Simulation summary

Task: estimate the r2SCAN+rVV10 with HSE06 band edges result for RbNdSe2(0001) on a La3TaO7(110) substrate (remark: 4f levels left out).
Answer: valence band offset ΔEv (positive if lower in La3TaO7) 0.537 eV and conduction band offset ΔEc (positive if lower in La3TaO7) -1.88 eV

Q: What does r²SCAN give for the (102) facet of strontium zinc oxide (SrZnO2) (Pnma, #62)?
A: The E_surf is 1.2 J/m2.